Computed values

r2SCAN meta-GGA predicts that a hydrogen–oxygen defect pair (H(i)–O(i)) in zinc blende SiGe (F-43m) (an ordered alloy, charge -1, Cs symmetry, local vibrational mode: the 6th highest of 8, mostly of atoms other than the defect's H and O) has a fraction of the mode's kinetic energy on a Si atom 1.60 Å from the defect's H atom of 0.73, a modal KE fraction (nearby Ge, higher value of 2) of 0.09 and a modal KE fraction (nearby Ge, lower value of 2) of 0.09. r2SCAN meta-GGA predicts that B on Si's site next to Te on Si's site in diamond cubic Si (Fd-3m) (charge +1, C3v symmetry, local vibrational mode: the only one, 2-fold degenerate) has a KE(defect B)/KE(mode) of 0.79, a fraction of the mode's kinetic energy on a Si atom 2.08 Å from the defect's B atom (largest fraction among 3 such atoms) of 0.07, a mode KE fraction on one Si at 2.08 Å from defect B (2nd highest of 3 values) of 0.07 and a kinetic energy fraction of the mode localised on the 3rd largest contributor of the 3 Si neighbours at 2.08 Å from the defect B of 0.06. r2SCAN meta-GGA predicts that a hafnium–nitrogen defect pair (Hf(Al)–N(i)) in AlN (charge -2, Cs symmetry, local vibrational mode: the 3rd highest of 3, mostly of atoms other than the defect's N) has a fraction of the mode's kinetic energy on an N atom 2.31 Å from the defect N (larger fraction of 2 such atoms) of 0.73, a mode KE fraction on one nearby Al of 0.12, a KE(defect N)/KE(mode) of 0.07 and a kinetic energy distribution (KED) fraction of the mode for N at 2.31 Å from the defect N (lower-share atom of 2) of 0.03. r2SCAN meta-GGA gives C on Si's site next to C on Si's site in 4H-SiC (P63mc) (4H polytype, charge +2, C1 symmetry, local vibrational mode: the 2nd highest of 4 found about its light atoms) (remark: the structure may be metastable in r2SCAN; the structure changed as it relaxed; further local modes may be missing; may lie within the host's longitudinal optical band) a share of the mode's kinetic energy (on the defect's C with the longer distance to its nearest C) of 0.54, a weight in the mode's kinetic energy distribution (KED) of a single C at 1.53 Å from the defect C, highest of 3 such atoms of 0.14, a fraction of the mode's kinetic energy on one C atom 1.53 Å from the defect C (2nd largest among 3 such atoms) of 0.13, a mode kinetic energy fraction on the 3rd largest contributor of the 3 C neighbours 1.53 Å from the defect's C of 0.06 and an angle of the motion from the c axis (for the defect's C with the longer distance to its nearest C) of 87 degrees. r2SCAN meta-GGA gives a fluorine–hydrogen defect pair (F(O)–H(i)) in monoclinic HfO2 (P21/c) (charge -2, at a 4-fold site of O, C1 symmetry, local vibrational mode: the highest of 3) a KE(defect H)/KE(mode) of 0.99. r2SCAN meta-GGA predicts that a carbon–hafnium defect pair (CSi–HfSi) in beta-Si3N4 (charge +1, C1 symmetry, local vibrational mode: the 2nd highest of 3) has a KE(defect C)/KE(mode) of 0.62, a fractional contribution to the kinetic energy of the mode from one nitrogen atom located 1.38 Å from the defect carbon of 0.15, a fractional contribution to the kinetic energy of the mode from one nitrogen atom located 1.39 Å from the defect carbon of 0.11, a fractional contribution to the kinetic energy of the mode from one nitrogen atom located 1.35 Å from the defect carbon of 0.02 and an angle between the c axis and the displacement of the defect C atom of 64 deg. r2SCAN meta-GGA gives O on F's site next to a vacancy of F in CaF2 (Fm-3m) (charge 0, C2v symmetry, local vibrational mode: the 2nd highest of 3) (remark: may lie within the host's longitudinal optical band) a KE(defect O)/KE(mode) of 0.44, a fraction of the mode's kinetic energy on a Ca atom 2.27 Å from the defect's O atom of 0.03, a mode KE fraction on one Ca at 2.21 Å from defect O (higher of 2 values) of 0.02, a squared amplitude of the normalised mass-weighted eigenvector on a Ca atom 2.21 Å from the defect O, smaller of 2 such values of 0.02, a fraction of the mode's kinetic energy on a Ca atom 2.28 Å from the defect's O atom of 0.02 and an angle between ⟨110⟩ and the displacement of the defect O atom of 15 deg. r2SCAN meta-GGA predicts that a germanium–oxygen defect pair (Ge(Si)–O(i)) in low quartz (SiO2) (charge +2, C1 symmetry, local vibrational mode: the only one, mainly a stretch of O-O) has a KE(defect O)/KE(mode) of 0.50, a fraction of the mode's kinetic energy on one O atom 1.22 Å from the defect O atom of 0.49 and an angle between the c axis and the displacement of the defect O atom of 77 deg. r2SCAN meta-GGA gives Si on Ga's site next to a vacancy of Zn in InGaZnO4 (P2/m) (Ga and Zn ordered in rows, charge -1, C1 symmetry, local vibrational mode: the highest of 4, mainly a stretch of O-Si) a fractional contribution to the kinetic energy of the mode from one oxygen atom located 1.62 Å from the defect silicon of 0.56 and a KE(defect Si)/KE(mode) of 0.39. r2SCAN meta-GGA predicts that an aluminum–hydrogen defect pair (Al(Ga)–H(i)) in GaN (charge -1, Cs symmetry, local vibrational mode: the 2nd highest of 6) has a KE(defect H)/KE(mode) of 0.96 and an angle between the c axis and the displacement of the defect H atom of 88 deg. r2SCAN meta-GGA predicts that a carbon–hydrogen defect pair (C(Al)–H(i)) in sapphire (Al2O3) (charge 0, C3 symmetry, local vibrational mode: the 3rd highest of 4) has a KE(defect C)/KE(mode) of 0.55, a fractional contribution to the kinetic energy of the mode from one oxygen atom located 1.44 Å from the defect carbon of 0.13, a mode kinetic energy fraction on O at 1.45 Å from the defect C atom (higher value of 2 such neighbors) of 0.12, a proportion of the vibrational mode's kinetic energy carried by an O neighbour 1.45 Å away from the C of the defect (lesser share of 2 such neighbours) of 0.12, a KE(defect H)/KE(mode) of 0.04 and an angle between the c axis and the displacement of the defect C atom of 2 deg. r2SCAN meta-GGA predicts that N on Te's site next to interstitial H in ZnTe (F-43m) (charge 0, C3v symmetry, local vibrational mode: the highest of 5, mainly a stretch of N-H) has a KE(defect H)/KE(mode) of 0.94, a KE(defect N)/KE(mode) of 0.07 and an angle between ⟨111⟩ and the displacement of the defect H atom of 0 deg.